{"formula": "La8Sb3As2S3", "sg": "C2/m, No. 12", "case": "+1% axial strain in the [001] direction", "xc": "HSEsol+SOC", "calculated VBM–CBM gap [eV]": 0.00}
{"formula": "Zn2Ni4TiGe", "sg": "P4/mmm, No. 123", "case": "P4/mmm configuration, 67% heteroatomic pairs", "xc": "HSE06 hybrid DFT", "calculated VBM–CBM gap [eV]": 0.00}
{"formula": "Sc2Ba2O5", "sg": "P4/mmm, No. 123", "case": "under an applied pressure of 6 GPa", "xc": "r2SCAN meta-GGA", "remark": "doubtful: two programs disagree under PBEsol", "calculated VBM–CBM gap [eV]": 1.96}
{"formula": "PbCaBa", "sg": "Pnma, No. 62", "case": "under an applied pressure of 2 GPa", "xc": "HSE06 hybrid DFT", "calculated VBM–CBM gap [eV]": 0.57}
{"formula": "AlMo4GeC2", "sg": "P-6m2, No. 187", "case": "under biaxial strain of +2.4% in the (10-10) plane", "xc": "HSEsol", "calculated VBM–CBM gap [eV]": 0.00}
{"formula": "scheelite lutetium orthoniobate", "xc": "optB86b-vdW", "calculated VBM–CBM gap [eV]": 3.86}
{"formula": "Rb2Ge3Te5", "sg": "C2/m", "xc": "N12", "calculated VBM–CBM gap [eV]": 0.00}
{"formula": "AuRbF6", "sg": "R-3, No. 148", "case": "under biaxial strain of +0.5% in the (0001) plane", "xc": "r2SCAN meta-GGA", "calculated VBM–CBM gap [eV]": 2.68}
{"formula": "Sn3Au3CoIn2", "sg": "P3m1, No. 156", "xc": "PBEsol+DMFT", "remark": "not the ground state", "calculated VBM–CBM gap [eV]": 0.00}
{"formula": "VWZr2S8", "sg": "Pmm2, No. 25", "xc": "HSE06+D3(BJ)", "calculated VBM–CBM gap [eV]": 0.00}
{"formula": "B2SbAs", "sg": "Cm", "case": "+1% uniaxial strain along [100]", "xc": "evGW0@r2SCAN", "calculated VBM–CBM gap [eV]": 1.25}
{"formula": "C14H10N4O4", "sg": "P-1", "case": "-2.4% uniaxial strain along [100]", "xc": "r2SCAN meta-GGA", "calculated VBM–CBM gap [eV]": 2.79}